At the r2SCAN meta-GGA level, the Shockley partial with its Burgers vector at 30° to the dislocation line in C (Fd-3m) (Burgers vector 1/6⟨112⟩, line along ⟨110⟩, glide plane (111), core structure: glide set, with its core atoms paired along the line, dipole array with cores 11 Å apart) (remark: not checked against measurements) shows a shortest C-C bond length at the dislocation core of 1.47 angstrom and a d_max(C–C) at the core of 1.71 angstrom.